[PBE] SnSi9 in R3m, +0.75% [11-20]/[0001] shear strain: energy difference ΔE with respect to the unstrained lattice = 0.176 meV atom⁻¹, shear stress component = 0.329 GPa
[PET-MAD-S 1.6 (machine-learned potential)] YScAlN3 in Imm2, +2.4% biaxial strain in the (001) plane: energy difference ΔE with respect to the unstrained lattice = 17.13 meV atom⁻¹, mean biaxial stress (tension positive) = 9.556 GPa
[PET-OMat-S (machine-learned potential)] VO2(R), under biaxial strain of +2.4% in the (110) plane (remark: doubtful: it relaxed to a cell whose proportions differ from the given one's by over 8%): energy difference ΔE with respect to the unstrained lattice = 18.52 meV atom⁻¹, mean biaxial stress (tension positive) = 11.46 GPa
[r²SCAN] A-type La2O3, under biaxial strain of -3% in the (0001) plane: energy difference ΔE with respect to the unstrained lattice = 23.28 meV atom⁻¹, mean biaxial stress (tension positive) = -7.831 GPa
[MACE-MPA-0+D3(BJ) (machine-learned potential)] WS2, sheet, in-plane uniaxial ε = +2%, ⊥ shortest lattice translation, other dimensions kept constant: energy difference ΔE with respect to the unstrained lattice = 5.365 meV atom⁻¹, uniaxial stress (tension positive) = 2.908 N/m
[GFN1-xTB (tight binding)] In5PAs4 in I-4m2, under biaxial strain of +4.5% in the (001) plane: energy difference ΔE with respect to the unstrained lattice = 16.13 meV atom⁻¹, mean biaxial stress (tension positive) = 2.016 GPa
[MACE-MPA-0 (machine-learned potential)] Rh2O3(II)-type In2O3, +1.5% (001) biaxial strain, out-of-plane dimension fixed: energy difference ΔE with respect to the unstrained lattice = 6.236 meV atom⁻¹, mean biaxial stress (tension positive) = 5.029 GPa
[r²SCAN+rVV10] Sn2Sb2Te5 in R3m, under biaxial strain of +2% in the (0001) plane: energy difference ΔE with respect to the unstrained lattice = 5.609 meV atom⁻¹, mean biaxial stress (tension positive) = 1.316 GPa
[SevenNet-l3i5 (machine-learned potential)] CdZnGa4O8 in F-43m, -3.6% biaxial strain in the (110) plane: energy difference ΔE with respect to the unstrained lattice = 24.89 meV atom⁻¹, mean biaxial stress (tension positive) = -9.754 GPa
[PBE] InGa2AlO6 in R3, under biaxial strain of -0.5% in the (0001) plane: energy difference ΔE with respect to the unstrained lattice = 0.807 meV atom⁻¹, mean biaxial stress (tension positive) = -2.157 GPa
[MACE-MPA-0 (machine-learned potential)] HfZrN2 in C2/m, under biaxial strain of +1.6% in the (010) plane: energy difference ΔE with respect to the unstrained lattice = 8.246 meV atom⁻¹, mean biaxial stress (tension positive) = 6.761 GPa
[MACE-MPA-0 (machine-learned potential)] Sb6STe8, sheet, +0.8% equibiaxial in-plane strain: energy difference ΔE with respect to the unstrained lattice = 0.803 meV atom⁻¹, average in-plane stress (tensile positive) = 0.490 N/m
[PBEsol] L21 TiFe2Sn, under biaxial strain of -1% in the (001) plane: energy difference ΔE with respect to the unstrained lattice = 3.777 meV atom⁻¹, mean biaxial stress (tension positive) = -4.046 GPa
[PBEsol] YAlO3 in R32, under biaxial strain of -2% in the (0001) plane: energy difference ΔE with respect to the unstrained lattice = 10.38 meV atom⁻¹, mean biaxial stress (tension positive) = -7.289 GPa
[PBEsol] SrMg2Bi2 in P-3m1, +2.4% uniaxial deformation along [11-20], cell otherwise fixed: energy difference ΔE with respect to the unstrained lattice = 3.492 meV atom⁻¹, uniaxial stress (tension positive) = 1.580 GPa
[PET-OMAD-S (machine-learned potential)] high quartz (SiO2), +2% uniaxial deformation along [0001], cell otherwise fixed: energy difference ΔE with respect to the unstrained lattice = 3.272 meV atom⁻¹, uniaxial stress (tension positive) = 3.760 GPa
[PET-OMat-S (machine-learned potential)] TiSi5C6 in P3m1, +0.5% [11-20] uniaxial strain: energy difference ΔE with respect to the unstrained lattice = 0.315 meV atom⁻¹, uniaxial stress (tension positive) = 1.872 GPa
[MACE-MPA-0 (machine-learned potential)] Hf3ZrMoWN6 in R3, +2.4% biaxial strain in the (0001) plane: energy difference ΔE with respect to the unstrained lattice = 14.38 meV atom⁻¹, mean biaxial stress (tension positive) = 8.031 GPa
[PBE+D3(BJ)] In8Te3Se3S2 in P3m1, +2.4% uniaxial strain along [1-100], other dimensions held: energy difference ΔE with respect to the unstrained lattice = 3.014 meV atom⁻¹, uniaxial stress (tension positive) = 1.308 GPa
[MACE-MPA-0 (machine-learned potential)] Ti3VO8 in P-4m2, -3% [001] uniaxial strain: energy difference ΔE with respect to the unstrained lattice = 3.873 meV atom⁻¹, uniaxial stress (tension positive) = -3.569 GPa
[MACE-MPA-0+D3(BJ) (machine-learned potential)] In2GaAl3N6 in P31m, +2.4% uniaxial deformation along [0001], cell otherwise fixed: energy difference ΔE with respect to the unstrained lattice = 7.695 meV atom⁻¹, uniaxial stress (tension positive) = 8.277 GPa
[PET-MAD-S 1.6 (machine-learned potential)] HfV4C3 in P63/mmc, -2% uniaxial strain along [0001]: energy difference ΔE with respect to the unstrained lattice = 4.681 meV atom⁻¹, uniaxial stress (tension positive) = -6.703 GPa
[PBEsol] GeSb2Se2Te2, sheet, +0.75% equibiaxial in-plane strain: energy difference ΔE with respect to the unstrained lattice = 0.785 meV atom⁻¹, average in-plane stress (tensile positive) = 0.855 N/m
[PET-OMAD-S (machine-learned potential)] Ag2InGaS4 in I-4, +5.4% [001]/[100] shear strain: energy difference ΔE with respect to the unstrained lattice = 4.804 meV atom⁻¹, shear stress component = 1.301 GPa